DFT (r2SCAN) gives Fe3Ga2SiGe3 [Cmcm] a density of states within about 0.4 eV of the Fermi energy of 0.397 states/eV per atom.
hybrid DFT (HSE06) predicts that substitutional Ni on the Pd site in tetragonal ScPdAuCu [I-4m2, no. 119] (substituted fraction x = 1/8) has a density of states within about 0.4 eV of the Fermi energy of 0.314 states/eV per atom.
DFT (PBEsol) gives tetragonal Pd₉AuSn₂ [P4/mmm, no. 123] a density of states within about 0.4 eV of the Fermi energy of 0.802 states/eV per atom.
DFT (PBEsol) gives the neutral Cu vacancy in cubic Cu₂In [Fd-3m, no. 227] (periodic cell with 24 atoms) (remark: doubtful) a density of states within about 0.4 eV of the Fermi energy of 0.353 states/eV per atom.
DFT (r2SCAN) predicts that substitutional Pt on the Si site in linzhiite (iron disilicide) (dopant: Pt, 25%) has a density of states within about 0.4 eV of the Fermi energy of 0.779 states/eV per atom.
hybrid DFT (HSE06) predicts that Al substituting for Mn in CsMnAs [P4/nmm] (1 in 8) (remark: doubtful: the cell's symmetry or starting geometry may have kept it from a lower structure) has a density of states within about 0.4 eV of the Fermi energy of 0.158 states/eV per atom, an electron spin polarization in an energy window around EF of -8.62 % and a total spin moment ms of the cell of 4.099 μB.
EV93 predicts that the neutral Ni vacancy (site 5 of 5) in orthorhombic PtPd₂Ni₅ [Pmm2, no. 25] (periodic cell with 32 atoms) has a density of states within about 0.4 eV of the Fermi energy of 1.360 states/eV per atom, an electron spin polarization in an energy window around EF of -63.49 %, a total spin moment ms of the cell of 18.41 μB and a max. atomic spin moment ms of 0.852 μB.
HSE12s predicts that Co4Ni [I4/m] (remark: doubtful: the cell isn't fully relaxed) has a density of states within about 0.4 eV of the Fermi energy of 0.354 states/eV per atom, an electron spin polarization in an energy window around EF of -38.46 % and a max. atomic spin moment ms of 2.112 μB.
mBEEF gives monoclinic Ta₁₁Ru [C2/m, no. 12] a density of states within about 0.4 eV of the Fermi energy of 1.058 states/eV per atom.
rVV10 gives trigonal NbSnS₃Se [P3m1, no. 156] a density of states within about 0.4 eV of the Fermi energy of 0.387 states/eV per atom.
hybrid DFT (HSE06) gives a neutral Pd-on-Ge antisite (next to 2 Ge, 1 Mo and 5 Pd) in MoPd2Ge3 [Pmc21] (24-atom cell) a density of states within about 0.4 eV of the Fermi energy of 0.280 states/eV per atom.
SOGGA11 gives substitutional Pt on the Rh site (site 1 of 3) in monoclinic Sc₂Ir₃Rh₃B₄ [P2/m, no. 10] (substituted fraction x = 1/6) a density of states within about 0.4 eV of the Fermi energy of 0.370 states/eV per atom.
BLYP predicts that substitutional Ni on the Pd site (9-fold site) in hexagonal CaPd₄Al₆ [P-6m2, no. 187] (substituted fraction x = 1/12) has a density of states within about 0.4 eV of the Fermi energy of 0.351 states/eV per atom.
GAM gives tetragonal ordered Ca₂Ir₂GaSi₀.₅Ge₀.₅ [I4mm, no. 107] a density of states within about 0.4 eV of the Fermi energy of 0.465 states/eV per atom and an energy of mixing ΔE_mix (reference states: Ca₂Ir₂GaSi and Ca₂Ir₂GaGe, both in space group P4mm) of 0.219 meV/atom.
DFT (PBEsol) predicts that rhombohedral Cr₃Mn₃Te₈ [R-3m, no. 166] has a density of states within about 0.4 eV of the Fermi energy of 0.712 states/eV per atom, an electron spin polarization in an energy window around EF of -25.94 % and a max. atomic spin moment ms of 4.085 μB.
DFT (PBEsol) gives hexagonal niobium monocarbide [P-6m2, no. 187] a density of states within about 0.4 eV of the Fermi energy of 0.751 states/eV per atom, an isotropic shear modulus μ (Hill approximation) of 107.5 GPa, an isotropic Young's modulus in the Voigt–Reuss–Hill (VRH) scheme of 286.7 GPa, an elastic stiffness constant C11 of 481.9 GPa, an elastic stiffness constant C12 of 177.1 GPa and an elastic stiffness constant C13 of 143.5 GPa. When NbC (B1, Fm-3m) is measured, the shear modulus is 188 GPa (300 K). When NbC (Fm-3m) is measured, the Young's modulus is 580 GPa.
OFR2 predicts that tetragonal Ti₉ZnIn₂ [P4/mmm, no. 123] has a density of states within about 0.4 eV of the Fermi energy of 1.273 states/eV per atom.
DFT (PBEsol) gives trigonal PdNiAgIn₂ [P3m1, no. 156] a density of states within about 0.4 eV of the Fermi energy of 0.498 states/eV per atom.
DFT (PBEsol) gives the neutral Zn vacancy in orthorhombic ScPtZn [Cmcm, no. 63] (periodic cell with 36 atoms) a density of states within about 0.4 eV of the Fermi energy of 0.507 states/eV per atom.
DFT (PBEsol) predicts that Cl substituting for B in ScMnFeB2 [I-4m2] (10% Cl) has a density of states within about 0.4 eV of the Fermi energy of 0.630 states/eV per atom, an electron spin polarization in an energy window around EF of 9.01 %, a total spin moment ms of the cell of 13.44 μB and a max. atomic spin moment ms of 1.609 μB.
r²SCAN+D3(BJ)-ATM predicts that triclinic Zr₄Zn₂O [P-1, no. 2] has a density of states within about 0.4 eV of the Fermi energy of 0.730 states/eV per atom.
hybrid DFT (HSE06) gives monoclinic PtCoMn₄ [P2₁/m, no. 11] a density of states within about 0.4 eV of the Fermi energy of 0.323 states/eV per atom, an electron spin polarization in an energy window around EF of -21.08 % and a max. atomic spin moment ms of 4.247 μB.
hybrid DFT (HSE06) predicts that a neutral N interstitial defect in trigonal TaNb₆MoC₄ [P3m1, no. 156] (periodic cell with 48 atoms) has a density of states within about 0.4 eV of the Fermi energy of 0.294 states/eV per atom.
GAM predicts that substitutional B on the C site (site 5 of 6) in trigonal TiMo₃Si₂C₆ [P3m1, no. 156] (substituted fraction x = 1/24) (remark: doubtful: the cells may differ in a second way, such as a distortion that only some of them made, so their differences needn't come from the stated change) has a density of states within about 0.4 eV of the Fermi energy of 0.436 states/eV per atom.